Simulation summary

- Si(100)-(2×1), with one F on each dimer atom, etch step (*Ge)2(*SiF)SiF + F(g) → (*Ge)(*SiF)SiF2 + *Ge• (F• breaking the Si-Ge back bond, from the Si side; Ge in place of two of the site's Si neighbours), 1.18 nm² cell: HSE06-D3(BJ)//r2SCAN+rVV10 with a CCSD(T) cluster correction (remark: not checked against measurements; its electronic state is in doubt) energy of the product relative to the separated reactants -3.67 eV